First-principles data

When Al2AsPSe6Te2 (P1) is calculated with PBEsol (remark: doubtful), the hole effective mass (harmonic mean over directions) is 0.484 m_0.
When NaBaSb (P4/nmm) is calculated with vdW-DF3-opt2, the hole effective mass (harmonic mean over directions) is 0.270 m_0.